Simulation summary

We ran DFT-PBE on the (10-10) surface plane of WN (tungsten nitride) in P63mc (7.6 Å film) and found that its surface energy γ is 1.3 J/m².
When the (100) surface plane of TaNbN2 (tantalum niobium nitride) in Imm2 (7.2 Å film) is calculated with PET-OMAD-S (machine-learned potential), the surface energy γ is 3.3 J/m².
When the (010) Ge2Sb2Te5 surface in Cm (12.0 Å film) is calculated with revPBE (remark: doubtful: it includes the strain energy of another functional's geometry), the surface energy γ is 0.1 J/m².
When the (0001) intermetallic AuAg3 surface in P63/mmc (4.7 Å film) is calculated with EAM (force field), the surface energy γ is 0.9 J/m².